DFT results

shorted capacitor of monoclinic (P21/c) ZrO2 (001) between RuAl(110) electrodes, 8 cation planes thick, clamped to the polar phase's lattice, twofold axis a along the polar phase's long axis, CsCl-type RuAl strained to fit the film, abrupt single-domain model / PBEsol with a finer k-mesh on r2SCAN+rVV10 geometries (remark: not checked against measurements) / change in the capacitor's total energy on going from the polar film to this phase -45 meV per formula unit
Pt(110)/P21/c-ZrO2(001)/Pt(110) heterostructure in short circuit, 8-cation-layer film on the polar-phase lattice, 2-fold axis a parallel to the polar phase's long axis, fcc Pt coherently strained to the film, sharp interfaces, monodomain / LDA on r2SCAN+rVV10 geometries (remark: not checked against measurements; the electrode is strained by up to 5.3%; an electrode reconstructed; an electrode reconstructed in the reference capacitor) / change in the capacitor's total energy on going from the polar film to this phase -15 meV per formula unit / interface-and-field contribution to the energy relative to the polar capacitor 0.22 J/m²
shorted Rh(110)/t-ZrO2(100) (P42/nmc)/Rh(110) capacitor, 8 cation planes, same lattice as the polar phase, pseudocubic indices, fourfold axis parallel to the film plane along the polar phase's long axis, fcc Rh electrodes strained onto the film, abrupt monodomain / PBEsol on r2SCAN+rVV10 geometries (remark: not checked against measurements) / change in the capacitor's total energy on going from the polar film to this phase 50 meV per formula unit / interface-and-field contribution to the energy relative to the polar capacitor 0.13 J/m²
a shorted capacitor of monoclinic (P21/c) HfO2 (001) between O-ended RuO2(100) electrodes, 8 cation planes thick, clamped to the polar phase's lattice, twofold axis a along the polar phase's long axis, rutile RuO2 strained to fit the film, single domain / r2SCAN+rVV10 (remark: not checked against measurements; an electrode reconstructed; an interface reacted; an energy is sensitive to spin; an electrode reconstructed in the reference capacitor) / change in the capacitor's total energy on going from the polar film to this phase 2 meV per formula unit / interface-and-field contribution to the energy relative to the polar capacitor 0.41 J/m²